Y-Ag-Ga compound YAg8Ga4 (I4/mmm)
functional: r2SCAN
average Bader volume per Y atom: 16.8 Å3
average Bader volume per Ag atom: 18.8 Å3
average Bader volume per Ga atom: 15.3 Å3

natrochalcite NaCu2H3S2O10
functional: HSE06
calculated bandgap energy: 4.21 eV